α-cristobalite SiO2(101) with 4.9 single silanols per nm², band of the wag of SiH2 bonded to N and O (mixed with the C-C stretch of CH3 bonded to C; one mode per cell) at the reacting site after the step O-SiMe3* + SiH2(NEt2)2 → O-SiH2(NEt2)* + SiMe3(NEt2) (earlier: SiMe3(NMe2) binds at O-H and loses NMe2 as HNMe2), 1.6 nm² cell
functional: PBEsol
remark: not checked against measurements; the product may have lower forms
infrared intensity (per cell, field normal to the surface): 3.8 km/mol

Si(111) slab with a single H atom adsorbed on every top-layer atom, band of the Hf-N stretch of N bonded to two C and Hf (mixed with the rock of CH3 bonded to C; 2 modes per cell) at the reacting site after the step Si-H* + Hf(NEtMe)4 → Si-Hf(NEtMe)3* + HNEtMe, 1.2 nm² cell
functional: rev-vdW-DF2
remark: not checked against measurements; the product may have lower forms
infrared intensity (per cell, field normal to the surface): 0.0 km/mol

(001) facet of monoclinic HfO₂ hydroxylated to 7.6 bridging OH sites per nm², band of the bend of OH bonded to two Hf (the 2nd highest in wavenumber of 4 such; one mode per cell) at the reacting site after the step O-H* + HfCl4 → O-HfCl3* + HCl, 1.1 nm² cell
functional: PBEsol
remark: not checked against measurements; the product may have lower forms
infrared intensity (per cell, field normal to the surface): 0.7 km/mol

amorphous InGaZnO₄ with 6.9 OH/nm², band of the bend of OH bonded to two Zn (mixed with the bend of OH bonded to Ga; the higher in wavenumber of 2 such; one mode per cell) at the reacting site after the step O-H* + AlMe3 → O-AlMe2* + CH4, 1.2 nm² cell
functional: rev-vdW-DF2
remark: not checked against measurements; one small patch, and a learned potential made the glass; the product may have lower forms
infrared intensity (per cell, field normal to the surface): 0.1 km/mol

clean (0001) surface of ruthenium, band of the antisymmetric deformation of CH3 bonded to Si (mixed with the antisymmetric deformation of CH3 bonded to Ru and Si; 2 modes per cell) at the reacting site before the step SiMe3* → SiMe2* + Me* (earlier: SiMe3(NMe2) dissociates at its bond to NMe2), 1.0 nm² cell
functional: rev-vdW-DF2
remark: not checked against measurements
infrared intensity (per cell, field normal to the surface): 0.2 km/mol